diffusion of the As interstitial or interstitialcy along the Σ5 (310)[001] symmetric tilt grain boundary in diamond-cubic Si (charge 0) was studied in hybrid DFT (HSE06) (remark: not checked against measurements), where its segregation energy relative to the same defect in bulk Si (negative = favorable) equals -1.52 eV.